Calculated properties

Mg6LuSc (P-6m2), +3.6% shear strain between [11-20] and [0001] by DFT (PBE) → DOS near EF (about ±0.2 eV) 0.861 states/eV per atom
SbPbS2 (P6_3/mmc) by DFT (PBEsol) → DOS near EF (about ±0.2 eV) 0.353 states/eV per atom